DFT results

BN (boron nitride) [P6̄m2, hexagonal], biaxially strained by +4.5% in the (0001) plane, cell otherwise fixed by GFN1-xTB (tight binding) (remark: doubtful) -> electron band mass 1.65 m_0
ordered Ni₂Ge₀.₅Si₀.₅ [P6̄m2, hexagonal] by r2SCAN meta-GGA -> average volume per atom 11 Å3/atom
MgI₂ (magnesium iodide), two-dimensional crystal by r2SCAN meta-GGA -> lowest optical phonon frequency at Γ (imaginary shown as negative) 39.48 cm⁻¹
ordered W₀.₅Mo₀.₅N [P3m1, trigonal], -4.5% equibiaxial strain in (0001) by GGA-PBEsol -> DOS near E_F (about ±0.2 eV) 0.635 states/eV per atom, total energy per atom referenced to zero strain 72.61 meV/atom, average in-plane stress (σ_xx + σ_yy)/2 (tensile > 0) -23.92 GPa
InSbSeTe2, sheet by GGA-PBE (remark: doubtful) -> electron affinity 4.8 eV
Ni3Ag2Cu3Pd4 [P3m1] by vdW-DF-C09 (remark: doubtful: it includes the strain energy of another functional's geometry) -> enthalpy of formation 0.1 eV atom⁻¹
RbV₂O₅ [Pmmn, orthorhombic] by r2SCAN meta-GGA -> computed E_gap 0.5 eV
NaTlZn2F6 [Pmm2] by GGA-PBEsol -> ε_s 25
Sr2TiTaO6 [P4/mmm] by r2SCAN meta-GGA -> average volume per atom 13 Å3/atom
CrFe₂ [Fmmm, orthorhombic] by r2SCAN meta-GGA (remark: doubtful: it includes the strain energy of another functional's geometry) -> enthalpy of formation 0.2 eV atom⁻¹
monoclinic hafnium oxide [P2₁/c, monoclinic], +1% equibiaxial strain in (001) by PET-OMat-S (machine-learned potential) -> total energy per atom referenced to zero strain 2.797 meV/atom, average in-plane stress (σ_xx + σ_yy)/2 (tensile > 0) 3.837 GPa
AlTaO4 [C2/m] by GGA-PBE -> hole effective mass (harmonic mean over directions) 2.788 m_0